[DFT (r2SCAN)] Zr5Se2S2 (C2/m, #12): mean separation ⟨d⟩ between selenium and its 6 closest neighbors = 2.809 Å, mean separation ⟨d⟩ between sulfur and its 6 closest neighbors = 2.666 Å
[hybrid DFT (HSE06)] Pb8Cd2SeS5Te4 (Cm): mean separation ⟨d⟩ between selenium and its 6 closest neighbors = 3.006 Å, mean separation ⟨d⟩ between sulfur and its 6 closest neighbors = 2.981 Å
[DFT-PBEsol] Ge6TeSe5 (Cm, #8): mean separation ⟨d⟩ between selenium and its 6 closest neighbors = 2.819 Å
[hybrid DFT (HSE06)] ordered BaSe0.4S0.4Te0.2 (Cm, #8): mean separation ⟨d⟩ between selenium and its 6 closest neighbors = 3.322 Å, mean separation ⟨d⟩ between sulfur and its 6 closest neighbors = 3.268 Å
[DFT-PBEsol] PbCdSn2Se3S (Cm): mean separation ⟨d⟩ between selenium and its 6 closest neighbors = 2.954 Å, mean separation ⟨d⟩ between sulfur and its 6 closest neighbors = 2.895 Å
[DFT (r2SCAN)] ordered VSe0.5S0.5 (Pmc2_1, #26): mean separation ⟨d⟩ between selenium and its 6 closest neighbors = 2.529 Å
[DFT (r2SCAN)] ordered ScTe0.375Se0.625 (Imm2, #44): mean separation ⟨d⟩ between selenium and its 6 closest neighbors = 2.800 Å
[DFT (r2SCAN)] Zr5Se3S (Cm): mean separation ⟨d⟩ between selenium and its 6 closest neighbors = 2.795 Å, mean separation ⟨d⟩ between sulfur and its 6 closest neighbors = 2.681 Å